DFT results

Task: estimate the OFR2 result for Br substituting for Te (7-fold site) in Sc7Si2Te2 (Imm2) (1 in 6) (remark: doubtful: it includes the strain energy of another functional's geometry).
Answer: substitutional energy 0.36 eV

Q: What does MACE-MPA-0+D3(BJ) (machine-learned potential) give for a Cl substitutional on S (Cl_S) (next to 1 Cu and 2 Pt) in CuPtBiS3 (P2_12_12_1) (sublattice concentration 1/24)?
A: The substitutional energy is 0.16 eV.

Task: estimate the mBEEF result for an As substitutional on S (As_S) (site 3 of 5) in Zn7S5Te2 (P1) (sublattice concentration 1/10) (remark: doubtful: it includes the strain energy of another functional's geometry).
Answer: substitutional energy 2.19 eV

Q: What does LDA give for a Sn substitutional on Ga (Sn_Ga) (site 1 of 2) in In5Ga2As7 (Cm) (sublattice concentration 1/6) (remark: doubtful: it includes the strain energy of another functional's geometry)?
A: The substitutional energy is 0.67 eV.

Task: estimate the LDA result for Nb substituting for Ta (site 3 of 3) in Ta3WO6 (R3) (1 in 12) (remark: doubtful: it includes the strain energy of another functional's geometry).
Answer: substitutional energy 0.37 eV

Q: What does r²SCAN give for an As substitutional on Te (As_Te) (site 3 of 5) in low-temperature triclinic iridium ditelluride (sublattice concentration 1/30)?
A: The substitutional energy is 0.33 eV.

Q: What does r²SCAN give for a La substitutional on Ca (La_Ca) in calcium-intercalated graphite (CaC6) (sublattice concentration 1/8) (remark: doubtful)?
A: The substitutional energy is -0.38 eV.

Q: What does GGA-PBEsol give for a Cu substitutional on Rh (Cu_Rh) in YRh4Ge2 (P4_2/mnm) (sublattice concentration 1/16)?
A: The substitutional energy is 0.51 eV.

Task: estimate the HSE result for Cu substituting for Mg in Mg2AuIn (P4/mmm) (1 in 16).
Answer: substitutional energy 0.77 eV

Q: What does LDA give for a Cd substitutional on Tl (Cd_Tl) in BaTl2S2 (R-3m) (sublattice concentration 1/14) (remark: doubtful: it includes the strain energy of another functional's geometry)?
A: The substitutional energy is 0.78 eV.

Task: estimate the rev-vdW-DF2 result for a C substitutional on B (C_B) (site 4 of 4) in W3CrB4 (P1) (sublattice concentration 1/16) (remark: doubtful: it includes the strain energy of another functional's geometry).
Answer: substitutional energy 2.11 eV

Q: What does HSE give for an Au substitutional on Cu (Au_Cu) in stannite-type Cu2HgSnSe4 (sublattice concentration 1/8)?
A: The substitutional energy is 0.87 eV.

Task: estimate the TM result for a S substitutional on Te (S_Te) (site 2 of 2) in Ba4SeTe3 (Pmmm) (sublattice concentration 1/12) (remark: doubtful: it includes the strain energy of another functional's geometry).
Answer: substitutional energy -0.60 eV

Task: estimate the GGA-PBEsol result for a Be substitutional on Ga (Be_Ga) (site 2 of 2) in CaGa4O7 (C2/c) (sublattice concentration 1/8).
Answer: substitutional energy 1.00 eV

Task: estimate the SCAN+rVV10 result for a Se substitutional on P (Se_P) (site 2 of 2) in Hg2Ge2P3As (C2) (sublattice concentration 1/12) (remark: doubtful: it includes the strain energy of another functional's geometry).
Answer: substitutional energy 0.12 eV

Q: What does r2SCAN+D3(BJ)-ATM give for a P substitutional on S (P_S) (site 2 of 3) in Zr2TiS6 (P-3m1) (sublattice concentration 1/24) (remark: doubtful)?
A: The substitutional energy is 2.92 eV.

Task: estimate the HSE result for a N substitutional on O (N_O) (next to 2 Ti) in Sr3ScTi2O9 (P-3m1) (sublattice concentration 1/18) (remark: doubtful: the cell isn't fully relaxed).
Answer: substitutional energy 4.55 eV

Q: What does PET-OMAD-S (machine-learned potential) give for Ta substituting for V in VIr6Rh (P4/mmm) (1 in 4)?
A: The substitutional energy is -0.45 eV.

Q: What does PET-MAD-S 1.6 (machine-learned potential) give for an Au substitutional on Cu (Au_Cu) (4-fold site) in Ba2MgCu3Sb4 (C222) (sublattice concentration 1/9)?
A: The substitutional energy is -0.52 eV.

Q: What does GGA-PBEsol give for a Ni substitutional on Rh (Ni_Rh) (next to 3 Cr and 9 Rh) in CrRh3 (P-6m2) (sublattice concentration 1/27)?
A: The substitutional energy is 0.36 eV.

Q: What does r²SCAN give for a Pd substitutional on Ir (Pd_Ir) (13-fold site) in Ir3Si (I4/mcm) (sublattice concentration 1/24)?
A: The substitutional energy is 0.41 eV.

Task: estimate the GGA-PBEsol result for a Hf substitutional on Y (Hf_Y) (next to 3 S, 1 Se and 2 Si) in Y4SiSeS2 (P2/m) (sublattice concentration 1/16).
Answer: substitutional energy 1.43 eV

Q: What does r2SCAN+rVV10 give for Fe substituting for Mo in Ta2MoPd (P4/mmm) (1 in 8) (remark: doubtful: it includes the strain energy of another functional's geometry)?
A: The substitutional energy is 0.85 eV.

Q: What does MACE-MPA-0 (machine-learned potential) give for a Se substitutional on S (Se_S) (4-fold site) in Pb2CdS3 (Imm2) (sublattice concentration 1/15)?
A: The substitutional energy is 0.04 eV.